Q: What does r2SCAN give for C substituting for S neighboring C substituting for S in 2H-MoS₂ (2H polytype, at the measured lattice, charge -1, D3h symmetry, local vibrational mode: the 4th highest of 5, shared by the defect's C and C) (remark: may lie within the host's longitudinal optical band)?
A: The harmonic frequency is 495 1/cm and the harmonic LVM frequency ω of the doubly ¹³C-labeled defect (both ¹²C replaced) is 485 1/cm.

Task: estimate the r²SCAN with semicore states result for an O atom (bonded to 2 Ga and 1 Zn at 1.84 to 2.00 Å) in amorphous In-Ga-Zn-O (In:Ga:Zn = 1:4:1) (defect-free, quenched sample 8) (remark: such values missed their lab check; a learned potential made the glass).
Answer: NQCC C_Q for ¹⁷O 5.28 MHz

Task: estimate the harmonic transition-state theory on r²SCAN+rVV10//rev-vdW-DF2 result for Hf(NH₃)Cl₂* → Hf(HCl)(NH₂)Cl* on Hf/N-terminated HfN(100) (remark: the same calculation in rev-vdW-DF2 missed its lab check on barriers; only an estimate, as no saddle converged).
Answer: log10(kf/s⁻¹) at 200 °C -3.9, log10(kf/s⁻¹) at 300 °C -0.9, log10(kf/s⁻¹) at 400 °C 1.2 and lg(k_rev/s⁻¹) at 300 °C 12.3

Q: What does DD-r²SCAN give for Au substituting for Ti in tetragonal SrTiO₃ (net spin 0 μB at charge -1 and 1 μB at charge -2) (remark: one charge is never the lowest (negative U); depends on the cell's size; may include a distortion of the host itself; such values missed their lab check)?
A: The ΔE_rel at q = -1, initial geometry q = -2 is 1.24 eV, the Huang–Rhys factor on the q = -1 potential energy surface, starting from the q = -2 structure is 23, the effective mode energy in charge state -1, one-dimensional -1/-2 configuration coordinate is 47 meV, the ΔE_rel at q = -2, initial geometry q = -1 is 1.27 eV, the Huang–Rhys factor on the q = -2 potential energy surface, starting from the q = -1 structure is 24 and the effective mode energy in charge state -2, one-dimensional -1/-2 configuration coordinate is 47 meV.

Task: estimate the PBEsol ΔSCF on r²SCAN+rVV10 geometries result for an F atom (in F5W; bonded to W; F-W 1.88 Å; one of 4 alike) of the adsorbed product of the step S-H* + WF6 → S-WF5* + HF on SH/H-terminated Ge(100)-(2×1) (one of each per dimer, all SH on the same side of the dimer row) (coverage 0.78 per nm²) (remark: its lab check passed, but had no case like this; the product may have lower forms; less sure, as electrons probably drifted into a level that the hole pulls down).
Answer: F 1s binding energy (referenced to the vacuum level of the adsorbate-free surface, calibrated to one measured line) 690.01 eV

Q: What does HISS give for interstitial O near the interface of Al2O3 on GaN(0001) (2.9 Å into the amorphous Al2O3 from interface 2, the N face, (000-1), of GaN against Al2O3, bonded to 2 Al + 1 O at charge 0, bonded to 4 Al at charge -2) (remark: one site in one model; a metastable level in HSE06; its depth differs with its charge; the same calculation in HSE06 missed its lab check)?
A: The Et − Ev (0/-1), GaN is 1.65 eV and the Et − Ev (-1/-2), GaN is 1.10 eV.

Q: What does rev-vdW-DF2 give for the reaction AlH2(EtCp)* → AlH(EtCp)* + H* on Al/Ru-terminated RuAl(110)?
A: The Al-H bond length in the transition state (breaking bond) is 2.36 Å, the TS imaginary mode frequency with a frozen slab (absolute value) is 251 1/cm, the net charge on the adsorbate at the saddle point (Bader partitioning) is -0.07 e and the zero-point energy correction to the forward activation energy is -0.03 eV.

Task: estimate the HSE06 result for Os on Ge's site in rutile GeO2 (P42/mnm) (charge 0, spin 1, about D2h symmetry, nucleus: O with 2 Ge at 1.86 to 1.89 Å and 1 Os at 1.97 Å, 1.97 Å from the atom with the most spin, mean of 4 alike).
Answer: site-projected net spin of p character (PAW sphere) 0.055 electrons

Q: What does PBEsol give for the band of the Si-O stretch of OH bonded to Si (2 modes per cell) at the reacting site before the step Hf-O-H* + InMe3 → Hf-O-InMe2* + CH4 (earlier: HfCl4 binds at O-H and loses Cl as HCl, then H2O replaces the grafted group's Cl with OH, releasing HCl (three times)) on OH-terminated α-cristobalite SiO₂(101) with 4.9 single Si-OH groups per nm² (1.6 nm² cell) (remark: not checked against measurements; rough, from few k-points)?
A: The in-plane IR intensity per cell (x + y) is 180 km/mol.

Q: What does a mean-field microkinetic model on optB88-vdW//rev-vdW-DF2 (worse than guessing on published processes) give for ZrCl₄/Al(CH₃)₃/H₂ thermal ALD of ZrAl₃ on Al-terminated D0₂₃ ZrAl₃(110) (doses: 10 Pa for 2 s then 100 Pa for 10 s then 100 Pa for 10 s, with 5 s purges) (remark: this model missed its lab check; saturation is unsure, as dense layers rebuild the surface; no growth of ZrAl3, with solid C favoured; that may be false, as this functional puts deposition too far uphill)?
A: The net growth per cycle of aluminum at a deposition temperature of 300 °C is 0.00 atoms/nm² and the net growth per cycle of zirconium at a deposition temperature of 300 °C is 0.00 atoms/nm².

Task: estimate the r²SCAN+rVV10 result for 5-atom Fe cluster on the clean buckled-dimer Si(100)-p(2×2) surface (lowest heaped or upright form) (remark: an atom lies within the surface).
Answer: minimum intra-cluster Fe-Fe bond length 2.37 Å, shortest adsorbate–Si(surface) distance 2.21 Å, total Bader charge of the cluster 0.39 e, net Hirshfeld spin moment of the cluster 14.9 μB and cluster adhesion energy referenced to the unrelaxed gas-phase cluster in its supported shape (positive means bound) 9.84 eV

Task: estimate the r²SCAN with semicore states result for an O atom (bonded to 1 In, 1 Ga and 2 Zn at 1.83 to 2.16 Å) in amorphous In-Ga-Zn-O (In:Ga:Zn = 1:3:2) (defect-free, quenched sample 6) (remark: such values missed their lab check; a learned potential made the glass).
Answer: NQCC C_Q for ¹⁷O -2.36 MHz

Task: estimate the r2SCAN result for a regular As-As bond with added Cl near the interface of Al2O3 on As-terminated In0.5Ga0.5As(001) (1.2 Å into the In0.5Ga0.5As from interface 1, the upper As-terminated (001) face of In0.5Ga0.5As against Al2O3) (remark: one site in one model; includes a wider rearrangement of the stack; not checked against measurements).
Answer: detachment energy of chlorine as a free atom, with the charge state staying at +1 2.59 eV

Task: estimate the LAK on r²SCAN geometries result for an O atom (bonded to 1 Ga and 3 Zn; 2.64 Å from the defect) at an O vacancy holding one H (charge -1; as H on metal; the missing O was bonded to 1 Ga and 3 Zn; nearest metals Zn at 1.3 Å, Ga at 1.7 Å, Zn at 2.0 Å, Zn at 2.1 Å and Zn at 3.2 Å) in amorphous Ga-Zn oxide (Ga:Zn = 1:2) (remark: such values missed their lab check; a learned potential made the glass; it may ionize in a larger cell; metals trap two of the electrons, and in HSE06 such forms are almost never as stable as charge +1).
Answer: NQCC C_Q for ¹⁷O 2.29 MHz

Q: What does r2SCAN give for an O atom (bonded to 1 In and 2 Ga; 2.72 Å from the defect) at interstitial H (charge -1; as a hydroxyl; nearest metals Ga at 2.4 Å, Ga at 2.5 Å, Ga at 2.5 Å, In at 2.9 Å and Ga at 3.2 Å) in a-In-Ga-O (cation ratio In:Ga = 1:2) (remark: not checked against measurements; a learned potential made the glass; metals trap two of the electrons, and in HSE06 such forms are almost never as stable as charge +1; without the cell's charged background, about 0.2 eV higher per unit of positive charge; with the core hole its sign may differ)?
A: The initial-state ΔBE(O 1s) vs. the O mean in the defect-free film is -0.41 eV and the O 1s binding energy shift in the initial-state approximation, relative to the same atom without the defect is 0.06 eV.

Task: estimate the PBEsol on r²SCAN geometries result for vacancy-mediated Pd diffusion in ZrSi₂ (Cmcm, No. 63) (on Zr's site, paired with a vacancy of Zr, axes c < a < b) (remark: not checked against measurements; activation energies built on it missed their lab check).
Answer: diffusion barrier along [100] 3.64 eV, in-plane (010) migration barrier, upper bound 3.97 eV and peak energy of the highest impurity–vacancy exchange step, measured from the most strongly bound impurity–vacancy pair 3.64 eV

Task: estimate the HISS result for an Y vacancy in cubic Y₂O₃ (Ia3̄, No. 206) (on the Y site with 6 O neighbours at a mean 2.28 Å, net spin 1 μB at charge -2 and 0 μB at charge -3) (remark: one charge is never the lowest (negative U); such barriers missed their lab check, and real ones can be far lower).
Answer: classical electron trapping barrier from configuration-coordinate potential energy curves, defect charge -2 before capture 1.36 eV and Marcus barrier for electron capture in charge state -2 1.32 eV

Task: estimate the RPBE//rev-vdW-DF2 result for the reaction 3 Al(CH3CH(CH2)CH3)3(g) + Ni(CH2CHCH2)2(g) → NiAl(s) + 2 Al(CH3CH(CH2)CH3)2(CH2CHCH2)(g) + 5 CH3C(CH2)CH3(g) + 5/2 H2(g) (remark: this method missed its lab check, putting depositions too far uphill).
Answer: ΔE_rxn (electronic) 0.66 eV, reaction free energy at 200 °C with each gas at 1 bar -3.91 eV, reaction free energy at 300 °C with each gas at 1 bar -4.72 eV and reaction free energy at 400 °C with each gas at 1 bar -5.54 eV

Task: estimate the r2SCAN result for Mg substituting for Ga in β-Ga₂O₃ (C2/m, No. 12) (charge -1, at a 6-fold site of Ga, Cs symmetry).
Answer: ⟨d(Mg–O)⟩ over 3 O neighbors of the defect Mg 2.010 Å and net μ_spin 0 μB

Task: estimate the PBEsol result for a single Na atom adsorbed on Ti(0001) (remark: the program warned about an electronic state).
Answer: dTS(ad–Ti), shortest, lowest-barrier hop 3.15 Å, height above the topmost atom of the clean surface at the saddle point of the lowest-barrier hop 2.75 Å and adatom spin moment magnitude (Hirshfeld) at the lowest-barrier hopping saddle point 0.01 μB

Q: What does r²SCAN on r²SCAN+rVV10 geometries give for an N atom (bonded to 2 C and Ta; one of 3 alike) of intact adsorbed Ta(NMe2)5 on pristine (0001) facet of β-phase Si₃N₄ (coverage 0.67 per nm²) (remark: the surface is metastable, as it has a lower form; at best metastable, as a reacted form is lower)?
A: The Bader charge on N in the ground state is -1.27 e, the net Bader charge of the core-ionized nitrogen atom, core-hole charge included is -1.20 e, the Bader electrons gained by the adsorbate upon core-hole creation (overestimates the charge transfer) is 0.23 and the range (max − min) of N 1s shifts over like atoms in the initial-state approximation is 0.07 eV.

Q: What does HSE06 give for Au substituting for Si in 3C-SiC (net spin 1 μB at charge +2 and 2 μB at charge +1) (remark: such energies were too low in their lab check)?
A: The photon energy of vertical emission on electron capture at charge +2, if radiative is 1.92 eV and the vertical absorption energy for exciting a valence band electron to the defect at charge +2 is 0.31 eV.

Q: What does LC-ωPBE-D3(BJ)/SMD//B3LYP-D4 give for Si-O bond cleavage in the Si(OH)₃-OC(O)CH₃ cluster model of deposited SiO₂ by the OH⁻ anion in aqueous solution (3 further explicit waters, etchant at 1 mol/L, an alternative to the lowest path found, associative path) (remark: this method missed its lab check)?
A: The overall free-energy barrier ΔG‡ (25 °C, largest climb from the reactants or any earlier minimum) is 56.3 kJ mol⁻¹.

Q: What does r²SCAN molecular dynamics give for one impact of a neutral 25 eV Ar atom on hydroxylated monoclinic HfO2(001), with 7.6 bridging OH per nm², after adding 7.6 HF per nm² (incident along the normal, on a line that passes 1.80 Å from H 0.1 Å above the top and 0.96 Å from F 0.9 Å below the top, slab at 0 K, at the moment of the greatest force on the projectile) (remark: one trajectory, not a mean)?
A: The force on the incident particle is 22.0 eV/Å, the nearest-neighbour projectile–F separation dNN is 1.68 Å and the signed depth of the projectile from the uppermost host atom (positive downward) is -0.24 Å.